First-principles data

Q: What does r2SCAN+rVV10 give for a rearranged form of α-cristobalite SiO2(101) with NH2, after replacing 2.5 NH2 per nm² by F (1.63 nm² cell) (remark: the surface is metastable, as it has a lower form)?
A: The ΔV_vac relative to the unmodified surface, referenced to the bulk-like potential in the slab interior is 1.25 eV.

Task: estimate the rev-vdW-DF2//r2SCAN+rVV10 result for F-substituted rutile GeO₂(110) (initially bare, 3.7 O/nm² replaced, 2 F per O) (A = 1.07 nm² per surface cell) (remark: sensitive to the slab's thickness).
Answer: ΔV_vac relative to the unmodified surface, referenced to the bulk-like potential in the slab interior 0.95 eV

Task: estimate the r2SCAN+rVV10 result for Cl-substituted H/4H-SiC(0001̄) (one H atop each outermost C, 9.2 H per nm² replaced) (A = 0.98 nm² per surface cell) (remark: a rebuilt layer, which a real surface needn't reach; on the hexagonally stacked one of this polytype's two terraces; this method missed its lab check on level shifts).
Answer: ΔV_vac relative to the unmodified surface, referenced to the bulk-like potential in the slab interior 2.70 eV